DFT results

According to MS-B86bl, a neutral vacancy on the tin sublattice (site 5 of 5) in monoclinic Sn5AgAu6 (Pm, no. 6) (cell size N_atoms = 24) has a D(E) averaged from about 0.4 eV below to about 0.4 eV above EF of 0.371 states/eV per atom.